Within hybrid DFT (HSE06), N on O's site near the interface of amorphous Al2O3 on amorphous InGaZnO4 (5.2 Å into the amorphous Al2O3 from interface 2, at a site bonded to 3 Al) (remark: one site in one model; a metastable level; includes a wider rearrangement of the stack; not converged with the cell's size; this method missed its lab check) is found to have a thermodynamic charge-state transition energy (+1/0) measured from the valence band top of amorphous Al₂O₃ of 1.91 eV and a thermodynamic transition level (+1/0), energy below the conduction band minimum of amorphous Al₂O₃ of 3.53 eV.

Within hybrid DFT (HSE06), O_i point defect near the interface of a-Al₂O₃ on a-SiO₂ (located 5.6 Å inside the amorphous SiO₂ layer from interface 1, coordinated by 1 O + 1 Si at charge +1 and by 2 Si at charge -2) (remark: one site in one model; a metastable level; not converged with the cell's size; this method missed its lab check) is found to have a thermodynamic charge-state transition energy (0/-1) measured from the valence band top of amorphous Al₂O₃ of 3.79 eV, a thermodynamic transition level (0/-1), energy below the conduction band minimum of amorphous Al₂O₃ of 1.65 eV, a thermodynamic charge-state transition energy (0/-1) measured from the valence band top of amorphous SiO₂ of 4.31 eV, a thermodynamic transition level (0/-1), energy below the conduction band minimum of amorphous SiO₂ of 3.17 eV, a thermodynamic charge-state transition energy (-1/-2) measured from the valence band top of amorphous Al₂O₃ of 3.01 eV and a thermodynamic transition level (-1/-2), energy below the conduction band minimum of amorphous Al₂O₃ of 2.43 eV.